arsenic impurity on the Si site at the 4H-SiC(0001)/Ti3SiC2(0001) interface, at a coverage of 3.05 × 10¹⁴ atoms cm⁻²
functional: DFT-HSE06
remark: a lone dopant may differ; an idealized interface; the same calculation in r2SCAN failed its lab check on Si and Ge
ΔE(X_Si, 4H-SiC bulk) vs. main interface site: 1.90 eV
relative energy of the substitutional impurity on the Si site in the third atomic layer of 4H-SiC, referenced to the main interface site: 1.26 eV
energy of the impurity substituting for Si in the first atomic layer of 4H-SiC, relative to the main interface site: 0.00 eV
site energy when replacing silicon in the interior of Ti3SiC2, with the main interface site taken as zero: -2.05 eV

Si0.75Ge0.25/Si(110) heterostructure with an interfacial Ge or Si atom replaced by In, at a coverage of 1.19 × 10¹⁴ atoms cm⁻²
functional: DFT-r2SCAN
remark: the alloy is an ordered stand-in
total energy with the impurity replacing Si in the interior of Si minus that with it at the main interface site: 0.11 eV
energy change on moving the impurity from the main interface site to a lattice site in the fifth silicon atomic layer: 0.11 eV
energy at the substitutional site in the third Si atomic layer relative to the main interface site: 0.09 eV
energy difference ΔE for Si-site substitution in the first Si atomic layer, measured from the main interface site: 0.03 eV
energy on the Si site in the first atomic layer of Si0.75Ge0.25 relative to the main interface site: 0.01 eV
dopant energy on the Ge lattice site in the second Si0.75Ge0.25 atomic layer from the interface, relative to the primary interface site: 0.03 eV

NiSi(101)/Si(111) interface with La substituted for Ni, at a coverage of 1.95 × 10¹⁴ atoms cm⁻²
functional: DFT-HSE06
remark: another sort of site lies lower; a lone dopant may differ; an idealized interface; the same calculation in r2SCAN failed its lab check
E(X_Ni, interface) − E(X, main interface site): 0.00 eV
site energy when replacing nickel in the interior of NiSi, with the main interface site taken as zero: 3.88 eV

Y in place of Ti at the interface of C54-TiSi2(010) on Si(001), 1.35×10¹⁴ per cm²
functional: DFT-HSE06
remark: the contact is strongly strained; an idealized interface; the same calculation in r2SCAN failed its lab check
substitutional impurity energy on the Ti site in the second atomic layer of C54-TiSi2, relative to the main interface site: 0.00 eV
relative energy of a dopant substituting for Ti in bulk C54 TiSi2 (main interface site = 0): 1.96 eV

Zn-on-Al or Zn-on-Ga substitutional defect at the interface of Al0.5Ga0.5As on (001) GaAs, at a coverage of 1.56 × 10¹⁴ atoms cm⁻²
functional: DFT-HSE06
site energy when replacing gallium in the interior of GaAs, with the main interface site taken as zero: -0.03 eV
site energy w.r.t. the main interface site (substituting for Ga, 4th GaAs atomic layer): 0.00 eV
dopant energy on the Ga lattice site in the second GaAs atomic layer from the interface, relative to the primary interface site: 0.03 eV
site energy when replacing gallium in the interior of Al0.5Ga0.5As, with the main interface site taken as zero: 0.12 eV

aluminum replacing silicon at the interface between NiSi2(110) and Si(110), at a coverage of 1.59 × 10¹⁴ atoms cm⁻²
functional: DFT-HSE06
remark: an idealized interface; the same calculation in r2SCAN failed its lab check
total energy with the impurity replacing Si in the interior of Si minus that with it at the main interface site: 2.11 eV
energy at the substitutional site in the third Si atomic layer relative to the main interface site: 1.68 eV
energy on the Si site in the first atomic layer of NiSi2 relative to the main interface site: 0.00 eV
dopant energy on the Si lattice site in the second NiSi2 atomic layer from the interface, relative to the primary interface site: 0.00 eV
site energy when replacing silicon in the interior of NiSi2, with the main interface site taken as zero: -0.03 eV

substitutional Sb on the Ge site at the GeO2/Ge(001) interface, at a coverage of 1.55 × 10¹⁴ atoms cm⁻²
functional: DFT-HSE06
remark: energies inside the oxide are probably several eV too high; an idealized interface; this method failed its lab check
total energy with the impurity replacing Ge in the interior of Ge minus that with it at the main interface site: -0.01 eV
solute energy relative to the main interface site (Ge site, second atomic layer on the Ge side): 0.00 eV
site energy when replacing germanium in the interior of GeO2, with the main interface site taken as zero: 1.49 eV

Si0.5Ge0.5/Si(111) heterostructure with an interfacial Ge or Si atom replaced by In, at a coverage of 1.95 × 10¹⁴ atoms cm⁻²
functional: DFT-r2SCAN
remark: the alloy is an ordered stand-in
dopant energy on the Ge lattice site in the second Si0.5Ge0.5 atomic layer from the interface, relative to the primary interface site: 0.02 eV
dopant energy on the Si lattice site in the second Si0.5Ge0.5 atomic layer from the interface, relative to the primary interface site: 0.00 eV
site energy when replacing germanium in the interior of Si0.5Ge0.5, with the main interface site taken as zero: -0.01 eV
site energy when replacing silicon in the interior of Si0.5Ge0.5, with the main interface site taken as zero: -0.04 eV